DD-PBE0 on HSE06 geometries predicts that the Ag_Hf defect in monoclinic hafnium(IV) oxide (No. 14) (charge -2, spin 1/2, about C1 symmetry, nucleus: Ag with 4 O at 2.06 to 2.23 Å, part of the defect and with the most spin) (remark: transition-metal guests' couplings missed their lab check; the orbital term is left out, and may be large) has an isotropic ¹⁰⁷Ag hyperfine coupling a of 115 MHz and an axial ¹⁰⁷Ag hyperfine coupling b (A∥ = a + 2b) of 35.2 MHz. PBEsol on HSE06 geometries predicts that the Ag_Zr defect in baddeleyite (zirconium(IV) oxide) (charge 0, spin 1/2, about C1 symmetry, nucleus: Ag with 4 O at 1.94 to 2.01 Å, part of the defect, 3.02 Å from the atom with the most spin) (remark: transition-metal guests' couplings missed their lab check; a lower, rearranged state exists) has an isotropic ¹⁰⁷Ag hyperfine coupling a of -1.43 MHz and an axial ¹⁰⁷Ag hyperfine coupling b (A∥ = a + 2b) of -0.56 MHz. DD-PBE0 on HSE06 geometries gives the Ag_Ga defect in zincblende gallium monoarsenide (No. 216) (charge -1, spin 1/2, about C1 symmetry, nucleus: Ag with 4 As at 2.51 to 2.55 Å, part of the defect, 2.55 Å from the atom with the most spin) (remark: transition-metal guests' couplings missed their lab check; sensitive to the k-mesh; the orbital term is left out, and may be large) an isotropic ¹⁰⁷Ag hyperfine coupling a of 17.5 MHz and an axial ¹⁰⁷Ag hyperfine coupling b (A∥ = a + 2b) of -9.74 MHz. PBEsol on HSE06 geometries predicts that an Ag_Zn-Mg_Zn pair in wurtzite zinc monoxide (charge 0, spin 1/2, about C1 symmetry, nucleus: Ag with 4 O at 2.08 to 2.29 Å, part of the defect and with the most spin) (remark: transition-metal guests' couplings missed their lab check; the orbital term is left out, and may be large) has an isotropic ¹⁰⁷Ag hyperfine coupling a of 6.07 MHz and an axial ¹⁰⁷Ag hyperfine coupling b (A∥ = a + 2b) of -18.2 MHz.